PBEsol + transition-state theory with r²SCAN vibrations gives tungsten silicide [I4/mmm] (W excess of 0.2 at.%) (remark: the same calculation in r2SCAN missed its lab check on diffusion in compounds; may not be converged with the cell's size; a lower path may exist) an Ea of the formula-unit net-transport diffusivity (not tracer) at 300 °C, ⊥ c of 1.30 eV, a log10[Df.u. (cm² s⁻¹)] for net mass transport, not tracer diffusion, at 100 °C, ⊥ c of -21.7, a log10[Df.u. (cm² s⁻¹)] for net mass transport, not tracer diffusion, at 300 °C, ⊥ c of -15.4 and a log10[Df.u. (cm² s⁻¹)] for net mass transport, not tracer diffusion, at 400 °C, ⊥ c of -13.7.

RPBE + transition-state theory with r²SCAN vibrations predicts that ReAl₆ [Cmcm] (exactly stoichiometric) (remark: the same calculation in r2SCAN missed its lab check on diffusion in compounds; a lower path may exist) has a local Arrhenius slope −kB ∂ln D/∂(1/T) at 300 °C for net-transport, non-tracer D of whole formula units along b of 3.98 eV, a log10 Db of whole formula units (Db in cm²/s, net transport along b, not tracer) at 100 °C of -51.5, a log10 Db of whole formula units (Db in cm²/s, net transport along b, not tracer) at 300 °C of -32.8 and a log10 Db of whole formula units (Db in cm²/s, net transport along b, not tracer) at 400 °C of -27.6.